alpha-quartz silicon dioxide (P3_221), substitutional zinc on the silicon site (ZnSi), charge -1, spin 1/2, about C2 symmetry, nucleus: O with 1 Si at 1.59 Å and 1 Zn at 1.86 Å, with the most spin, mean of 4 alike by HSE06 (remark: the sign means little, as η is near 1) => ¹⁷O NQCC 4.53 MHz, nuclear quadrupole coupling asymmetry η 0.98
H-passivated Si(001)-2×1, except at the reaction site, with a single C atom in the closest non-bonded top-layer site of the same type, reaction Si2H6(g) → SiH3* + SiH3* (dissociative adsorption) at the two atoms of one dimer (bare Si and bare Si), 2.36 nm² cell by r2SCAN+rVV10 => zero-point vibrational energy (ZPVE) correction to the barrier height, measured from the adsorbed state 0.00 eV, zero-point vibrational contribution to the energy of the activated complex, relative to the separated reactants 0.03 eV, zero-point vibrational energy (ZPVE) correction to the adsorption energy of the reactant before it reacts 0.04 eV, ZPE correction to the reaction energy, separated reactants → product 0.04 eV
orthorhombic hafnium disilicide (HfSi2) (Cmcm), nitrogen at an interstitial site (N_i) by PBEsol (remark: not checked against measurements) => relative formation energy of N (most stable site = 0) under extreme Hf-rich conditions, at which a native defect forms at no energy cost 0.45 eV, relative formation energy of N (most stable site = 0) under extreme Si-rich conditions, at which a native defect forms at no energy cost 0.72 eV, relative formation energy of N (most stable site = 0) at chemical potentials midway between the two limits 0.00 eV
clean Cu(111), methoxo(methyl)bis(methylcyclopentadienyl)hafnium adsorbed on a full inhibitor layer of butanethiol (bound by BuSH → C4H9S* + ½ H2; 6.1 per nm²), 1.48 nm² cell, gas at 10 Pa by transition-state theory on r2SCAN+rVV10 (remark: not checked against measurements; with estimated vibrations) => log₁₀ of the equilibrium fractional surface coverage of the undissociated molecule at 250 °C, reactions excluded -10.5
gas-phase reaction Mo(CO)5(CNMe) → Mo(CO)4(CNMe) + CO, CNMe: methyl isocyanide by a collision-limit estimate on PBE0-D3(BJ) (remark: not checked against measurements) => upper limit of log10 k∞ (k∞ in s⁻¹) at 200 °C 0.5, upper limit of log10 k∞ (k∞ in s⁻¹) at 300 °C 3.8, upper limit of log10 k∞ (k∞ in s⁻¹) at 400 °C 6.1
the reaction Al(CH3CH(CH2)CH3)Cl2* → Al(CH3CH(CH2)CH3)Cl* + Cl* on Al/Ni-terminated NiAl(110) by rev-vdW-DF2 (remark: this method puts whole depositions too far uphill) => reaction energy with each species adsorbed separately 0.36 eV
an O vacancy near the interface of amorphous SiO2 on amorphous InGaZnO4 (model 2), 5.4 Å into the amorphous SiO2 from interface 1, total charge 0, reaction: Si-Si + H2S → Si-SH + H-Si by r²SCAN (remark: one path at one site in one model; an end point may not be fully relaxed; not checked against measurements) => ΔEFS vs. neutral site + H2S(g) 0.49 eV
elementary step CH2OH* → CH2* + OH* over the Si termination of hexagonal MoSi2(10-11) by optB88-vdW//rev-vdW-DF2 (remark: not checked against measurements; the surface itself rearranges) => reaction energy with each species adsorbed separately -1.58 eV
orthorhombic In3Ir (Pnma), r2SCAN structure, axes c < a < b by r²SCAN => average Fermi velocity 5.74 ×10⁵ m/s
isolated neutral Ag–Te diatomic system, lowest electronic state found, relative to the separate atoms by scalar-relativistic Hartree-Fock (remark: not checked against measurements) => interatomic potential at 2.4 Å -0.604 eV
bare Ru(0001), reaction Mo(C6H6)2 → C12H11Mo* + H* (by C-H scission), 1.01 nm² cell, gas at 10 Pa by transition-state theory on rev-vdW-DF2//r2SCAN+rVV10 (remark: this method missed its lab check on sticking probabilities; crowded by its periodic images) => base-10 logarithm of the reverse rate coefficient in s⁻¹ at 250 °C 7.1
rhombohedral LaAlO3 (R-3c), vacancy of O, in its lowest form at each charge by HSE06 (remark: rough, as the host's stress is far from linear; not checked against measurements) => defect relaxation volume for q = 0 -1.2 Å³, dE_f/dε for biaxial strain in the (001) plane, tension positive, q = 0 37 meV/%, minimum ∂E_form/∂ε over orientations, uniaxial tension along [100] with lateral relaxation, charge state 0 -35 meV/%, strain sensitivity of the defect formation energy under [100] uniaxial tensile stress, signed maximum over orientations (q = 0) 30 meV/%
amorphous phase of InGaZnO4 (270 K/ps quench), O atom (neighbours Zn at 1.86 Å (which has 4 O), In at 2.08 Å (6 O), In at 2.08 Å (6 O)), defect-free, quenched sample 2, 1 eV broadening, energy scale calibrated to ZnO's measured peak by r2SCAN with a full core hole (remark: such values missed their lab check; a learned potential made the glass) => photon energy at which the O K-edge absorption cross section first reaches 0.25 Mb 531.59 eV, normalized first moment of the O K-edge XAS spectrum over 528–548 eV 538.48 eV, oxygen K-edge absorption peak energy (1st of 2 peaks) 533.3 eV, O K-edge photoabsorption peak location (no. 2 of 2) 536.4 eV
Ca-doped wurtzite ZnO with Ca on 33.3% of cation sites, stress-free, one quasi-random Zn32Ca16O48 cell, single domain by r2SCAN+rVV10 => frozen-ion piezoelectric constant e33 -0.49 C/m2, internal-strain part of the piezoelectric stress constant e33 2.38 C/m2, C33 (clamped-ion) 232 GPa
sinoite (disilicon dinitride oxide), carbon-carbon pair (CN–CN), charge +1, spin 1/2, about C1 symmetry, nucleus: C with 3 Si at 1.82 to 1.87 Å, part of the defect and with the most spin by r2SCAN on HSE06 geometries (remark: this charge is never the stable one; in a test radical the isotropic part was over 25% off the all-electron value) => isotropic ¹³C hyperfine coupling constant 98.3 MHz, dipolar ¹³C hyperfine coupling constant T (A∥ = a_iso + 2T) 60.0 MHz
a-InGaZnO (In:Ga:Zn = 5:1:6) with one O atom replaced by F, at an O site originally bonded to Zn at 1.90 Å, Zn at 1.93 Å, In at 2.09 Å by HSE06 (remark: a learned potential made the glass; not checked against measurements; one site in one model; includes a lasting rearrangement of the glass) => ΔE for filling V_O with ½F2 (q = 0 → +1, EF = E_CBM, negative if favorable) -4.62 eV, ΔE for filling V_O with ½F2 (q = +2 → +1, EF = E_CBM, negative if favorable) -4.29 eV